Relaxed structures from a DFT study of Cl substituting for Cu at the Σ5 (210)[001] symmetric tilt grain boundary in fcc Cu; one Cl atom per 0.14 nm² of boundary, pulled along its normal at 0 K with the lateral lattice held, 30-site bicrystal 3.6 Å across at its narrowest with boundaries 12 Å apart

They can include metastable forms, forms that only their symmetry keeps from distorting, and reference structures, such as a clean host or a free molecule. Many lattices were held, and may come from another functional. Learned potentials proposed many of the starting structures, and made any amorphous part.

A periodic cell (2 Cl and 28 Cu atoms), relaxed in r2SCAN with the lattice held, which leaves a compressive stress of 10.7 GPa along z:
30
Lattice="3.5828 0 0 -1.7914 4.0057 0 0 0 24.735" pbc="T T T"
Cu 0.673 0.586 0.392
Cu 0.65 3.015 1.224
Cu 2.465 1.382 1.92
Cu -1.123 3.787 2.698
Cu 0.662 2.147 3.475
Cu 2.458 0.532 4.237
Cu -1.129 2.906 4.989
Cu 0.663 1.261 5.765
Cu 0.668 3.636 6.513
Cu 2.456 2.015 7.278
Cu 0.671 0.374 8.053
Cu 0.675 2.785 8.829
Cu 2.439 1.159 9.527
Cu -1.107 3.547 10.355
Cl 0.044 1.541 11.557
Cu 1.115 3.42 12.758
Cu 1.138 0.993 13.59
Cu -0.678 2.625 14.285
Cu 2.91 0.219 15.063
Cu 1.126 1.86 15.84
Cu -0.67 3.476 16.602
Cu 2.917 1.102 17.353
Cu 1.125 2.747 18.129
Cu 1.122 0.372 18.878
Cu -0.667 1.993 19.643
Cu 1.119 3.634 20.419
Cu 1.115 1.223 21.195
Cu -0.65 2.849 21.893
Cu 2.896 0.46 22.722
Cl 1.744 2.458 23.924

A periodic cell (2 Cl and 28 Cu atoms), relaxed in r2SCAN with the lattice held, which leaves a compressive stress of 7.6 GPa along z:
30
Lattice="3.5828 0 0 -1.7914 4.0057 0 0 0 25.4771" pbc="T T T"
Cu 0.687 0.505 0.529
Cu 0.665 2.874 1.323
Cu 2.468 1.272 2.038
Cu -1.11 3.682 2.828
Cu 0.673 2.055 3.606
Cu 2.47 0.445 4.381
Cu -1.116 2.828 5.143
Cu 0.676 1.198 5.925
Cu 0.681 3.581 6.688
Cu 2.468 1.97 7.463
Cu 0.686 0.345 8.239
Cu 0.681 2.754 9.031
Cu 2.462 1.153 9.746
Cu -1.099 3.518 10.535
Cl -0.006 1.29 11.909
Cu 1.1 3.496 13.269
Cu 1.122 1.127 14.063
Cu -0.681 2.728 14.778
Cu 2.897 0.319 15.568
Cu 1.114 1.945 16.346
Cu -0.683 3.555 17.121
Cu 2.903 1.171 17.884
Cu 1.111 2.802 18.665
Cu 1.106 0.419 19.428
Cu -0.681 2.03 20.203
Cu 1.101 3.655 20.98
Cu 1.107 1.246 21.771
Cu -0.674 2.847 22.486
Cu 2.886 0.481 23.276
Cl 1.794 2.705 24.647

A periodic cell (2 Cl and 28 Cu atoms), relaxed in r2SCAN with the lattice held, which leaves a compressive stress of 5.0 GPa along z:
30
Lattice="3.5828 0 0 -1.7914 4.0057 0 0 0 26.2191" pbc="T T T"
Cu 0.889 0.47 0.672
Cu 0.874 2.84 1.434
Cu 2.667 1.256 2.163
Cu -0.903 3.661 2.967
Cu 0.879 2.045 3.744
Cu 2.676 0.441 4.53
Cu -0.91 2.831 5.303
Cu 0.882 1.211 6.088
Cu 0.887 3.601 6.861
Cu 2.673 1.995 7.646
Cu 0.892 0.381 8.423
Cu 0.879 2.785 9.227
Cu 2.67 1.202 9.958
Cu -0.899 3.572 10.715
Cl -0.012 1.071 12.253
Cu 0.901 3.543 13.781
Cu 0.915 1.173 14.541
Cu -0.878 2.757 15.272
Cu 2.692 0.352 16.075
Cu 0.911 1.967 16.853
Cu -0.887 3.572 17.638
Cu 2.699 1.182 18.411
Cu 0.907 2.802 19.196
Cu 0.902 0.412 19.969
Cu -0.884 2.018 20.754
Cu 0.896 3.632 21.531
Cu 0.909 1.228 22.335
Cu -0.881 2.811 23.066
Cu 2.687 0.442 23.823
Cl 1.8 2.943 25.363

A periodic cell (2 Cl and 28 Cu atoms), relaxed in r2SCAN with the lattice held, which leaves a compressive stress of 2.1 GPa along z:
30
Lattice="3.5828 0 0 -1.7914 4.0057 0 0 0 26.9612" pbc="T T T"
Cu 0.991 0.437 0.792
Cu 0.986 2.817 1.531
Cu 2.773 1.242 2.28
Cu -0.793 3.644 3.094
Cu 0.989 2.037 3.876
Cu 2.785 0.435 4.673
Cu -0.8 2.829 5.454
Cu 0.993 1.218 6.248
Cu 0.997 3.612 7.03
Cu -0.799 2.011 7.827
Cu 1.002 0.403 8.609
Cu 0.985 2.806 9.423
Cu 2.782 1.231 10.171
Cu -0.797 3.613 10.913
Cl -0.011 0.841 12.598
Cu 0.802 3.581 14.276
Cu 0.808 1.201 15.016
Cu -0.979 2.776 15.766
Cu 2.587 0.374 16.58
Cu 0.806 1.982 17.361
Cu -0.991 3.584 18.159
Cu 2.595 1.189 18.941
Cu 0.802 2.8 19.734
Cu 0.798 0.405 20.517
Cu 2.594 2.006 21.315
Cu 0.793 3.612 22.095
Cu 0.81 1.211 22.909
Cu -0.987 2.786 23.657
Cu 2.592 0.403 24.397
Cl 1.804 3.174 26.08

A periodic cell (2 Cl and 28 Cu atoms), relaxed in r2SCAN with the lattice held, which leaves a compressive stress of 1.2 GPa along z:
30
Lattice="3.5828 0 0 -1.7914 4.0057 0 0 0 27.7032" pbc="T T T"
Cu 0.895 0.992 0.87
Cu 0.894 3.377 1.684
Cu 2.685 1.818 2.419
Cu 0.894 0.223 3.22
Cu 0.893 2.61 4.014
Cu 2.686 1.008 4.818
Cu -0.896 3.411 5.589
Cu 0.897 1.799 6.396
Cu 2.689 0.192 7.185
Cu -0.893 2.608 7.965
Cu 0.898 0.996 8.773
Cu 0.898 3.383 9.59
Cu 2.69 1.799 10.31
Cu 0.898 0.221 11.059
Cl -0.889 3.619 13.221
Cu 0.904 3.02 14.721
Cu 0.905 0.635 15.535
Cu -0.887 2.195 16.271
Cu 0.905 3.789 17.072
Cu 0.905 1.403 17.866
Cu -0.887 3.005 18.67
Cu 2.695 0.603 19.441
Cu 0.902 2.214 20.247
Cu -0.891 3.822 21.037
Cu 2.692 1.406 21.817
Cu 0.9 3.018 22.624
Cu 0.901 0.631 23.441
Cu -0.892 2.215 24.162
Cu 0.901 3.794 24.91
Cl 2.688 0.392 27.073

A periodic cell (2 Cl and 28 Cu atoms), relaxed in r2SCAN with the lattice held, which leaves a tensile stress of 1.9 GPa along z:
30
Lattice="3.5828 0 0 -1.7914 4.0057 0 0 0 28.4453" pbc="T T T"
Cu 0.899 0.615 0.934
Cu 0.898 3.022 1.795
Cu 2.689 1.459 2.518
Cu -0.894 3.881 3.329
Cu 0.898 2.267 4.147
Cu 2.69 0.678 4.955
Cu -0.892 3.091 5.736
Cu 0.901 1.488 6.56
Cu 0.902 3.894 7.358
Cu -0.889 2.31 8.144
Cu 0.903 0.702 8.972
Cu 0.903 3.109 9.799
Cu 2.695 1.531 10.509
Cu -0.889 3.958 11.311
Cl -0.892 3.854 13.582
Cu 0.898 3.394 15.157
Cu 0.898 0.986 16.018
Cu -0.893 2.549 16.74
Cu 2.69 0.127 17.551
Cu 0.899 1.742 18.369
Cu -0.894 3.332 19.177
Cu 2.688 0.919 19.959
Cu 0.895 2.522 20.782
Cu 0.894 0.115 21.58
Cu 2.685 1.699 22.366
Cu 0.893 3.308 23.194
Cu 0.893 0.9 24.022
Cu -0.899 2.478 24.73
Cu 2.685 0.05 25.534
Cl 2.688 0.155 27.805

A periodic cell (2 Cl and 28 Cu atoms), relaxed in r2SCAN with the lattice held, which leaves a tensile stress of 5.2 GPa along z:
30
Lattice="3.5828 0 0 -1.7914 4.0057 0 0 0 29.1874" pbc="T T T"
Cu 0.89 0.42 0.982
Cu 0.889 2.843 1.914
Cu 2.679 1.272 2.617
Cu -0.903 3.705 3.434
Cu 0.888 2.091 4.287
Cu 2.681 0.51 5.095
Cu -0.901 2.933 5.888
Cu 0.892 1.335 6.734
Cu 0.894 3.752 7.538
Cu -0.898 2.175 8.331
Cu 0.894 0.568 9.189
Cu 0.894 2.993 10.019
Cu 2.686 1.413 10.72
Cu -0.897 3.842 11.586
Cl -0.889 3.823 13.905
Cu 0.906 3.586 15.577
Cu 0.907 1.162 16.511
Cu -0.884 2.733 17.213
Cu 2.7 0.299 18.032
Cu 0.908 1.913 18.885
Cu -0.885 3.493 19.693
Cu 2.697 1.069 20.486
Cu 0.904 2.667 21.332
Cu 0.903 0.25 22.136
Cu 2.694 1.827 22.93
Cu 0.903 3.432 23.787
Cu 0.902 1.008 24.616
Cu -0.889 2.587 25.319
Cu 2.694 0.159 26.183
Cl 2.686 0.178 28.499

A periodic cell (2 Cl and 28 Cu atoms), relaxed in r2SCAN with the lattice held, which leaves a tensile stress of 7.9 GPa along z:
30
Lattice="3.5828 0 0 -1.7914 4.0057 0 0 0 29.9294" pbc="T T T"
Cu 0.892 0.348 1.025
Cu 0.891 2.779 2.024
Cu 2.681 1.2 2.717
Cu -0.901 3.643 3.543
Cu 0.891 2.029 4.423
Cu 2.683 0.454 5.239
Cu -0.899 2.882 6.041
Cu 0.894 1.288 6.909
Cu 0.895 3.71 7.722
Cu -0.896 2.136 8.524
Cu 0.896 0.533 9.41
Cu 0.897 2.969 10.243
Cu 2.688 1.384 10.94
Cu -0.895 3.813 11.869
Cl -0.889 3.795 14.244
Cu 0.906 3.654 15.989
Cu 0.906 1.224 16.987
Cu -0.884 2.803 17.68
Cu 2.699 0.361 18.506
Cu 0.906 1.974 19.387
Cu -0.886 3.549 20.202
Cu 2.696 1.121 21.004
Cu 0.903 2.715 21.872
Cu 0.903 0.292 22.685
Cu 2.693 1.866 23.487
Cu 0.901 3.47 24.373
Cu 0.901 1.033 25.206
Cu -0.89 2.618 25.903
Cu 2.692 0.189 26.833
Cl 2.687 0.208 29.209

A periodic cell (2 Cl and 28 Cu atoms), relaxed in r2SCAN with the lattice held, which leaves a tensile stress of 10.2 GPa along z:
30
Lattice="3.5828 0 0 -1.7914 4.0057 0 0 0 30.6715" pbc="T T T"
Cu 0.904 0.308 1.072
Cu 0.904 2.744 2.131
Cu 2.694 1.156 2.82
Cu -0.889 3.605 3.656
Cu 0.904 1.994 4.557
Cu 2.696 0.421 5.384
Cu -0.886 2.852 6.196
Cu 0.907 1.262 7.081
Cu 0.907 3.689 7.906
Cu -0.883 2.117 8.718
Cu 0.909 0.517 9.625
Cu 0.909 2.961 10.467
Cu 2.7 1.372 11.161
Cu -0.883 3.802 12.141
Cl -0.883 3.788 14.624
Cu 0.898 3.69 16.406
Cu 0.897 1.255 17.466
Cu -0.893 2.843 18.156
Cu 2.691 0.395 18.991
Cu 0.898 2.006 19.891
Cu -0.894 3.58 20.719
Cu 2.689 1.149 21.531
Cu 0.897 2.74 22.416
Cu 0.896 0.314 23.241
Cu 2.687 1.886 24.052
Cu 0.895 3.488 24.959
Cu 0.895 1.043 25.801
Cu -0.896 2.632 26.495
Cu 2.686 0.202 27.478
Cl 2.679 0.217 29.948

A periodic cell (2 Cl and 28 Cu atoms), relaxed in r2SCAN with the lattice held, which leaves a tensile stress of 10.6 GPa along z:
30
Lattice="3.5828 0 0 -1.7914 4.0057 0 0 0 30.857" pbc="T T T"
Cu 0.92 0.314 1.091
Cu 0.922 2.754 2.164
Cu 2.712 1.165 2.852
Cu -0.871 3.615 3.69
Cu 0.922 2.004 4.593
Cu 2.714 0.431 5.423
Cu -0.869 2.862 6.238
Cu 0.924 1.272 7.125
Cu 0.925 3.698 7.954
Cu -0.865 2.126 8.767
Cu 0.927 0.525 9.676
Cu 0.928 2.969 10.522
Cu 2.719 1.378 11.217
Cu -0.863 3.808 12.204
Cl -0.874 3.794 14.74
Cu 0.882 3.697 16.521
Cu 0.88 1.257 17.593
Cu -0.91 2.845 18.282
Cu 2.673 0.395 19.119
Cu 0.881 2.006 20.022
Cu -0.911 3.58 20.854
Cu 2.671 1.148 21.667
Cu 0.879 2.738 22.554
Cu 0.878 0.312 23.382
Cu 2.669 1.884 24.195
Cu 0.877 3.484 25.105
Cu 0.876 1.04 25.951
Cu -0.914 2.631 26.646
Cu 2.668 0.202 27.633
Cl 2.68 0.216 30.168

A periodic cell (2 Cl and 28 Cu atoms), relaxed in PBEsol with the lattice held, which leaves a compressive stress of 8.2 GPa along z:
30
Lattice="3.5692 0 0 -1.7846 3.9905 0 0 0 24.6412" pbc="T T T"
Cu 0.871 0.42 0.34
Cu 0.872 2.908 1.187
Cu 2.657 1.293 1.855
Cu -0.913 3.679 2.659
Cu 0.872 2.049 3.443
Cu 2.658 0.45 4.199
Cu -0.911 2.823 4.966
Cu 0.875 1.19 5.745
Cu 0.875 3.563 6.493
Cu 2.661 1.945 7.274
Cu 0.876 0.321 8.06
Cu 0.874 2.74 8.801
Cu 2.664 1.098 9.561
Cu -0.91 3.479 10.408
Cl 0.936 1.708 11.334
Cu 0.903 3.566 12.661
Cu 0.901 1.078 13.509
Cu -0.882 2.693 14.176
Cu 2.688 0.307 14.981
Cu 0.902 1.937 15.764
Cu -0.883 3.536 16.52
Cu 2.686 1.164 17.287
Cu 0.901 2.796 18.066
Cu 0.9 0.424 18.814
Cu -0.885 2.042 19.595
Cu 0.9 3.666 20.381
Cu 0.9 1.247 21.121
Cu -0.885 2.889 21.882
Cu 2.685 0.508 22.73
Cl 0.886 2.278 23.654

A periodic cell (2 Cl and 28 Cu atoms), relaxed in PBEsol with the lattice held, which leaves a compressive stress of 7.4 GPa along z:
30
Lattice="3.5692 0 0 -1.7846 3.9905 0 0 0 25.3805" pbc="T T T"
Cu 0.006 0.465 0.518
Cu -0.003 2.894 1.296
Cu 1.794 1.276 2.026
Cu 1.792 3.659 2.801
Cu 0 2.041 3.584
Cu 1.79 0.436 4.354
Cu 1.785 2.81 5.116
Cu 0.009 1.181 5.896
Cu 0.003 3.555 6.657
Cu 1.794 1.949 7.427
Cu 0.002 0.332 8.211
Cu -0.001 2.715 8.985
Cu 1.797 1.096 9.716
Cu 1.787 3.524 10.494
Cl 1.122 1.76 11.848
Cu 1.756 3.524 13.208
Cu 1.765 1.095 13.986
Cu -0.031 2.713 14.716
Cu -0.029 0.33 15.491
Cu 1.762 1.948 16.274
Cu -0.028 3.553 17.044
Cu -0.023 1.179 17.806
Cu 1.754 2.809 18.585
Cu 1.759 0.435 19.347
Cu -0.031 2.04 20.117
Cu 1.761 3.658 20.901
Cu 1.763 1.275 21.675
Cu -0.034 2.893 22.406
Cu -0.024 0.465 23.184
Cl 0.639 2.229 24.538

A periodic cell (2 Cl and 28 Cu atoms), relaxed in PBEsol with the lattice held, which leaves a compressive stress of 4.0 GPa along z:
30
Lattice="3.5692 0 0 -1.7846 3.9905 0 0 0 26.1197" pbc="T T T"
Cu -0.012 0.431 0.636
Cu -0.013 2.852 1.396
Cu 1.775 1.24 2.147
Cu 1.773 3.625 2.924
Cu -0.013 2.018 3.721
Cu 1.773 0.421 4.501
Cu 1.773 2.804 5.271
Cu -0.009 1.183 6.065
Cu -0.01 3.566 6.834
Cu 1.777 1.968 7.615
Cu -0.009 0.362 8.412
Cu -0.011 2.747 9.189
Cu 1.777 1.135 9.939
Cu 1.775 3.555 10.698
Cl 1.549 1.842 12.198
Cu 1.773 3.555 13.698
Cu 1.774 1.135 14.457
Cu -0.014 2.746 15.208
Cu -0.012 0.362 15.984
Cu 1.774 1.969 16.781
Cu -0.012 3.566 17.562
Cu -0.011 1.184 18.331
Cu 1.77 2.805 19.124
Cu 1.771 0.422 19.894
Cu -0.015 2.02 20.674
Cu 1.771 3.626 21.471
Cu 1.772 1.242 22.248
Cu -0.016 2.853 22.999
Cu -0.014 0.433 23.758
Cl 0.215 2.147 25.257

A periodic cell (2 Cl and 28 Cu atoms), relaxed in PBEsol with the lattice held, which leaves a compressive stress of 0.4 GPa along z:
30
Lattice="3.5692 0 0 -1.7846 3.9905 0 0 0 26.8589" pbc="T T T"
Cu -0.014 0.411 0.74
Cu -0.014 2.81 1.479
Cu 1.77 1.205 2.26
Cu 1.77 3.592 3.033
Cu -0.014 1.995 3.849
Cu 1.771 0.403 4.64
Cu 1.771 2.796 5.418
Cu -0.012 1.183 6.227
Cu -0.012 3.576 7.005
Cu 1.773 1.985 7.796
Cu -0.011 0.387 8.611
Cu -0.012 2.775 9.385
Cu 1.773 1.169 10.166
Cu 1.773 3.569 10.904
Cl 1.753 1.968 12.537
Cu 1.771 3.57 14.17
Cu 1.771 1.171 14.909
Cu -0.013 2.776 15.69
Cu -0.013 0.389 16.463
Cu 1.772 1.986 17.278
Cu -0.014 3.578 18.07
Cu -0.014 1.185 18.847
Cu 1.77 2.799 19.657
Cu 1.77 0.406 20.435
Cu -0.016 1.997 21.226
Cu 1.769 3.594 22.04
Cu 1.769 1.207 22.815
Cu -0.016 2.812 23.596
Cu -0.015 0.412 24.334
Cl 0.005 2.014 25.966

A periodic cell (2 Cl and 28 Cu atoms), relaxed in PBEsol with the lattice held, which leaves a tensile stress of 1.5 GPa along z:
30
Lattice="3.5692 0 0 -1.7846 3.9905 0 0 0 27.5982" pbc="T T T"
Cu -0.01 0.401 0.853
Cu -0.012 2.789 1.601
Cu 1.773 1.192 2.383
Cu 1.773 3.581 3.158
Cu -0.011 1.986 3.988
Cu 1.774 0.4 4.782
Cu 1.774 2.8 5.565
Cu -0.009 1.193 6.386
Cu -0.009 3.594 7.169
Cu 1.776 2.008 7.963
Cu -0.008 0.413 8.793
Cu -0.008 2.803 9.568
Cu 1.776 1.205 10.349
Cu 1.775 3.593 11.096
Cl 1.772 2.207 12.874
Cu 1.774 3.583 14.659
Cu 1.775 1.194 15.407
Cu -0.009 2.792 16.188
Cu -0.009 0.402 16.962
Cu 1.775 1.998 17.794
Cu -0.01 3.583 18.586
Cu -0.01 1.183 19.369
Cu 1.773 2.791 20.192
Cu 1.773 0.391 20.974
Cu -0.012 1.976 21.768
Cu 1.772 3.573 22.598
Cu 1.772 1.183 23.372
Cu -0.012 2.781 24.155
Cu -0.011 0.394 24.903
Cl -0.01 1.793 26.674

A periodic cell (2 Cl and 28 Cu atoms), relaxed in PBEsol with the lattice held, which leaves a tensile stress of 2.4 GPa along z:
30
Lattice="3.5692 0 0 -1.7846 3.9905 0 0 0 28.3374" pbc="T T T"
Cu 1.766 3.683 0.961
Cu -0.018 2.084 1.714
Cu 1.766 0.48 2.514
Cu 1.765 2.876 3.282
Cu -0.018 1.286 4.113
Cu -0.018 3.693 4.917
Cu 1.768 2.105 5.699
Cu -0.016 0.502 6.524
Cu -0.015 2.904 7.317
Cu 1.77 1.323 8.102
Cu 1.771 3.708 8.937
Cu -0.014 2.117 9.751
Cu 1.771 0.542 10.467
Cu 1.77 2.953 11.278
Cl 1.772 2.711 13.504
Cu 0 0.294 15.129
Cu 1.785 1.893 15.881
Cu 0 3.496 16.683
Cu 0.001 1.101 17.451
Cu 1.785 2.69 18.283
Cu 1.784 0.283 19.085
Cu -0.001 1.871 19.869
Cu 1.782 3.474 20.693
Cu 1.781 1.071 21.486
Cu -0.004 2.652 22.271
Cu -0.004 0.268 23.106
Cu 1.78 1.858 23.92
Cu -0.005 3.433 24.635
Cu -0.003 1.023 25.448
Cl -0.004 1.265 27.673

A periodic cell (2 Cl and 28 Cu atoms), relaxed in PBEsol with the lattice held, which leaves a tensile stress of 3.8 GPa along z:
30
Lattice="3.5692 0 0 -1.7846 3.9905 0 0 0 29.0767" pbc="T T T"
Cu 3.552 0.028 1.084
Cu -0.018 2.424 1.895
Cu 1.767 0.837 2.644
Cu 1.766 3.238 3.433
Cu -0.017 1.638 4.282
Cu 1.768 0.059 5.076
Cu 1.769 2.467 5.868
Cu -0.014 0.866 6.702
Cu -0.014 3.274 7.496
Cu 1.772 1.696 8.286
Cu -0.012 0.09 9.134
Cu -0.012 2.498 9.943
Cu 1.772 0.921 10.659
Cu 1.771 3.331 11.501
Cl 1.782 2.894 13.671
Cu 1.778 3.943 15.621
Cu 1.779 1.547 16.431
Cu -0.006 3.134 17.181
Cu -0.005 0.733 17.97
Cu 1.779 2.333 18.819
Cu -0.007 3.911 19.613
Cu -0.008 1.503 20.405
Cu 1.775 3.104 21.239
Cu 1.774 0.696 22.033
Cu -0.011 2.275 22.823
Cu 1.773 3.881 23.671
Cu 1.773 1.472 24.48
Cu -0.012 3.049 25.196
Cu -0.011 0.639 26.038
Cl -0.02 1.072 28.209

A periodic cell (2 Cl and 28 Cu atoms), relaxed in PBEsol with the lattice held, which leaves a tensile stress of 5.2 GPa along z:
30
Lattice="3.5692 0 0 -1.7846 3.9905 0 0 0 29.8159" pbc="T T T"
Cu -0.02 0.295 1.195
Cu -0.021 2.708 2.06
Cu 1.764 1.131 2.772
Cu 1.764 3.547 3.587
Cu -0.02 1.944 4.441
Cu 1.765 0.368 5.236
Cu 1.766 2.778 6.034
Cu -0.017 1.183 6.873
Cu -0.016 3.593 7.672
Cu 1.769 2.017 8.466
Cu -0.016 0.414 9.32
Cu -0.015 2.829 10.134
Cu 1.77 1.252 10.847
Cu 1.769 3.664 11.711
Cl 1.791 3.426 13.907
Cu 1.774 3.672 16.102
Cu 1.775 1.259 16.967
Cu -0.01 2.836 17.679
Cu -0.01 0.42 18.493
Cu 1.774 2.023 19.348
Cu -0.011 3.599 20.142
Cu -0.012 1.188 20.941
Cu 1.771 2.784 21.78
Cu 1.771 0.374 22.578
Cu -0.014 1.949 23.373
Cu 1.769 3.553 24.227
Cu 1.769 1.137 25.041
Cu -0.015 2.715 25.754
Cu -0.014 0.303 26.618
Cl -0.033 0.533 28.815

A periodic cell (2 Cl and 28 Cu atoms), relaxed in PBEsol with the lattice held, which leaves a tensile stress of 8.5 GPa along z:
30
Lattice="3.5692 0 0 -1.7846 3.9905 0 0 0 30.5551" pbc="T T T"
Cu -0.02 0.267 1.227
Cu -0.021 2.682 2.163
Cu 1.764 1.102 2.866
Cu 1.764 3.532 3.69
Cu -0.02 1.931 4.57
Cu 1.765 0.36 5.375
Cu 1.766 2.776 6.185
Cu -0.017 1.187 7.043
Cu -0.016 3.603 7.853
Cu 1.769 2.032 8.659
Cu -0.015 0.431 9.538
Cu -0.015 2.861 10.363
Cu 1.77 1.282 11.066
Cu 1.769 3.696 12.001
Cl 1.773 3.67 14.254
Cu 1.769 3.697 16.505
Cu 1.769 1.283 17.44
Cu -0.015 2.862 18.143
Cu -0.015 0.432 18.968
Cu 1.769 2.033 19.847
Cu -0.016 3.604 20.652
Cu -0.017 1.188 21.462
Cu 1.766 2.778 22.321
Cu 1.766 0.362 23.131
Cu -0.019 1.933 23.936
Cu 1.764 3.534 24.815
Cu 1.764 1.104 25.64
Cu -0.02 2.683 26.343
Cu -0.02 0.268 27.279
Cl -0.023 0.29 29.53

A periodic cell (2 Cl and 28 Cu atoms), relaxed in PBEsol with the lattice held, which leaves a tensile stress of 11.2 GPa along z:
30
Lattice="3.5692 0 0 -1.7846 3.9905 0 0 0 31.2944" pbc="T T T"
Cu -0.019 0.258 1.247
Cu -0.02 2.673 2.255
Cu 1.765 1.087 2.953
Cu 1.765 3.526 3.788
Cu -0.018 1.927 4.692
Cu 1.767 0.356 5.509
Cu 1.767 2.775 6.332
Cu -0.017 1.19 7.21
Cu -0.016 3.608 8.033
Cu 1.769 2.038 8.85
Cu -0.015 0.44 9.754
Cu -0.014 2.878 10.589
Cu 1.77 1.292 11.287
Cu 1.77 3.707 12.295
Cl 1.773 3.69 14.597
Cu 1.77 3.708 16.895
Cu 1.77 1.295 17.902
Cu -0.014 2.881 18.601
Cu -0.015 0.441 19.435
Cu 1.769 2.04 20.34
Cu -0.016 3.61 21.157
Cu -0.017 1.191 21.98
Cu 1.767 2.777 22.858
Cu 1.767 0.358 23.681
Cu -0.019 1.929 24.498
Cu 1.765 3.528 25.403
Cu 1.765 1.089 26.237
Cu -0.019 2.675 26.935
Cu -0.019 0.258 27.943
Cl -0.017 0.279 30.241

A periodic cell (2 Cl and 28 Cu atoms), relaxed in PBEsol with the lattice held, which leaves a tensile stress of 13.4 GPa along z:
30
Lattice="3.5692 0 0 -1.7846 3.9905 0 0 0 32.0336" pbc="T T T"
Cu -0.017 0.259 1.272
Cu -0.017 2.674 2.349
Cu 1.767 1.082 3.045
Cu 1.767 3.526 3.892
Cu -0.015 1.928 4.816
Cu 1.769 0.357 5.647
Cu 1.77 2.776 6.485
Cu -0.015 1.191 7.377
Cu -0.015 3.611 8.215
Cu 1.771 2.039 9.046
Cu -0.013 0.442 9.97
Cu -0.012 2.886 10.818
Cu 1.772 1.293 11.514
Cu 1.772 3.707 12.591
Cl 1.77 3.69 14.94
Cu 1.769 3.701 17.288
Cu 1.77 1.284 18.364
Cu -0.014 2.875 19.06
Cu -0.014 0.432 19.908
Cu 1.769 2.029 20.832
Cu -0.016 3.601 21.663
Cu -0.016 1.182 22.501
Cu 1.769 2.765 23.393
Cu 1.768 0.345 24.231
Cu -0.017 1.917 25.063
Cu 1.766 3.514 25.985
Cu 1.766 1.07 26.834
Cu -0.018 2.661 27.531
Cu -0.018 0.248 28.608
Cl -0.016 0.27 30.957

A periodic cell (2 Cl and 28 Cu atoms), relaxed in PBEsol with the lattice held, which leaves a tensile stress of 15.2 GPa along z:
30
Lattice="3.5692 0 0 -1.7846 3.9905 0 0 0 32.7729" pbc="T T T"
Cu -0.019 0.258 1.301
Cu -0.019 2.672 2.444
Cu 1.765 1.073 3.139
Cu 1.765 3.518 4.005
Cu -0.018 1.922 4.939
Cu 1.767 0.348 5.785
Cu 1.768 2.767 6.639
Cu -0.017 1.184 7.543
Cu -0.016 3.602 8.395
Cu 1.769 2.028 9.243
Cu -0.014 0.431 10.176
Cu -0.013 2.877 11.042
Cu 1.771 1.279 11.737
Cu 1.77 3.692 12.885
Cl 1.771 3.684 15.268
Cu 1.77 3.696 17.69
Cu 1.772 1.283 18.83
Cu -0.012 2.882 19.525
Cu -0.012 0.437 20.393
Cu 1.771 2.033 21.326
Cu -0.014 3.607 22.172
Cu -0.014 1.189 23.025
Cu 1.771 2.772 23.929
Cu 1.771 0.354 24.781
Cu -0.014 1.928 25.627
Cu 1.769 3.524 26.562
Cu 1.769 1.079 27.427
Cu -0.015 2.677 28.123
Cu -0.016 0.263 29.267
Cl -0.02 0.271 31.666

A periodic cell (2 Cl and 28 Cu atoms), relaxed in PBEsol with the lattice held, which leaves a tensile stress of 15.6 GPa along z:
30
Lattice="3.5692 0 0 -1.7846 3.9905 0 0 0 32.9577" pbc="T T T"
Cu -0.016 0.265 1.312
Cu -0.015 2.678 2.47
Cu 1.769 1.078 3.165
Cu 1.77 3.523 4.037
Cu -0.013 1.928 4.973
Cu 1.773 0.354 5.822
Cu 1.773 2.772 6.679
Cu -0.011 1.189 7.585
Cu -0.011 3.607 8.44
Cu 1.774 2.032 9.291
Cu -0.008 0.436 10.227
Cu -0.008 2.88 11.098
Cu 1.777 1.28 11.794
Cu 1.777 3.691 12.958
Cl 1.771 3.68 15.332
Cu 1.766 3.693 17.802
Cu 1.766 1.281 18.953
Cu -0.019 2.882 19.649
Cu -0.018 0.438 20.522
Cu 1.765 2.033 21.456
Cu -0.02 3.606 22.306
Cu -0.021 1.189 23.163
Cu 1.764 2.772 24.069
Cu 1.763 0.354 24.924
Cu -0.022 1.929 25.776
Cu 1.762 3.524 26.711
Cu 1.762 1.078 27.581
Cu -0.022 2.678 28.278
Cu -0.021 0.266 29.437
Cl -0.021 0.271 31.846

A periodic cell (2 Cl and 28 Cu atoms), relaxed in RPBE with the lattice held, which leaves a compressive stress of 8.8 GPa along z:
30
Lattice="3.6801 0 0 -1.84 4.1144 0 0 0 25.4065" pbc="T T T"
Cu 0.667 0.664 0.43
Cu 0.656 3.168 1.262
Cu 2.516 1.488 1.979
Cu -1.168 3.95 2.775
Cu 0.664 2.268 3.569
Cu 2.509 0.609 4.349
Cu -1.176 3.049 5.121
Cu 0.666 1.361 5.915
Cu 0.67 3.8 6.683
Cu 2.509 2.135 7.466
Cu 0.676 0.451 8.259
Cu 0.68 2.926 9.055
Cu 2.497 1.26 9.773
Cu -1.15 3.698 10.606
Cl 0.128 1.6 11.856
Cu 1.166 3.442 13.133
Cu 1.174 0.935 13.962
Cu -0.685 2.615 14.68
Cu 2.999 0.154 15.477
Cu 1.168 1.836 16.271
Cu -0.676 3.495 17.051
Cu 3.008 1.056 17.823
Cu 1.167 2.744 18.616
Cu 1.163 0.305 19.384
Cu -0.675 1.97 20.168
Cu 1.158 3.654 20.96
Cu 1.154 1.179 21.756
Cu -0.663 2.845 22.474
Cu 2.984 0.409 23.306
Cl 1.72 2.523 24.563

A periodic cell (2 Cl and 28 Cu atoms), relaxed in RPBE with the lattice held, which leaves a compressive stress of 8.2 GPa along z:
30
Lattice="3.6801 0 0 -1.84 4.1144 0 0 0 26.1687" pbc="T T T"
Cu 1.831 0.527 0.634
Cu 1.836 3.031 1.398
Cu -0.013 1.352 2.144
Cu -0.01 3.795 2.931
Cu 1.834 2.121 3.727
Cu -0.008 0.458 4.511
Cu -0.005 2.897 5.283
Cu 1.832 1.206 6.077
Cu 1.835 3.645 6.849
Cu -0.007 1.982 7.632
Cu 1.837 0.308 8.429
Cu 1.84 2.75 9.215
Cu -0.009 1.073 9.962
Cu -0.003 3.575 10.725
Cl 0.405 1.822 12.222
Cu 0.002 3.575 13.719
Cu -0.003 1.072 14.483
Cu 1.845 2.75 15.229
Cu 1.843 0.308 16.016
Cu -0.002 1.982 16.812
Cu 1.84 3.645 17.596
Cu 1.838 1.206 18.368
Cu 0 2.897 19.162
Cu -0.003 0.458 19.934
Cu 1.839 2.121 20.718
Cu -0.005 3.795 21.514
Cu -0.008 1.353 22.301
Cu 1.841 3.03 23.047
Cu 1.835 0.528 23.81
Cl 1.425 2.281 25.306
